Crystal; Space group; Method; Result
NbHgRbF6; F-43m, no. 216; DD-r²SCANH with spin-orbit coupling; difference between the lowest direct and fundamental band gaps (E_dir − E_g) in DD-r2SCANH 0.06 eV
HgNaCsTe2; I-4m2, no. 119; DFT-r2SCAN; atomic volume 37 A^3/atom
Al2Co15La2; R-3m, no. 166; DFT-r2SCAN; magnetic moment 1.2 μB per atom
RbCs3O2; R3m, no. 160; r²SCAN+rVV10; magnetic moment 0.0 μB per atom
Al2VO8P; P2_12_12, no. 18; r²SCAN+U; theoretical bandgap energy 4.0 eV
MgTi2Sn; P42/mmc; DFT-r2SCAN; "largest atomic magnetic moment 0.13 μB; μ_0M_s 0.06 T; Fermi-level spin polarization magnitude 3 %; energetic preference for ferromagnetism over the lowest-lying alternative ordering 1 meV per magnetic atom"
GaNiGd; P-62m, no. 189; DFT-r2SCAN; incompressibility 98 GPa
Be2KF5; C2, no. 5; r²SCAN+rVV10; atomic volume 12 A^3/atom